interstitial H in amorphous InGaZnO4 of low density (5.24 g/cm³) was studied in DFT (r2SCAN) (remark: a learned potential made the glass; not checked against measurements; the RPA puts such levels lower in energy; some of its traps are shallow in r2SCAN, and may ionise in a larger cell), where its standard deviation of the (+1/-1) charge transition level over sites equals 0.21 eV and its σ of ε(+1/-1) over sites, after any downhill hop at each charge equals 0.20 eV. Within hybrid DFT (HSE06), an H-occupied O vacancy in amorphous Ga-Zn oxide with Ga:Zn = 2:1 (remark: a learned potential made the glass; not checked against measurements; the RPA puts such levels lower in energy; some of its traps are shallow in r2SCAN, and may ionise in a larger cell) is found to have a standard deviation of the (+1/-1) charge transition level over sites of 0.27 eV and a σ of ε(+1/-1) over sites, after any downhill hop at each charge of 0.25 eV. interstitial H in amorphous In-Ga-Zn oxide (In:Ga:Zn = 10:1:1) was studied in hybrid DFT (HSE06) (remark: a learned potential made the glass; not checked against measurements; the RPA puts such levels lower in energy), where its standard deviation over sites of the (+1/-1) transition level (only hydride configurations counted for charge -1) equals 0.19 eV. Within DD-PBE0, O interstitial in amorphous In-Ga-O (In:Ga = 1:5) (remark: a learned potential made the glass; not checked against measurements, and a related check on crystals missed) is found to have a standard deviation of the (0/-2) charge transition level over sites of 0.22 eV and a site-to-site standard deviation of the charge transition level ε(0/-2) relative to the VBM of 0.24 eV.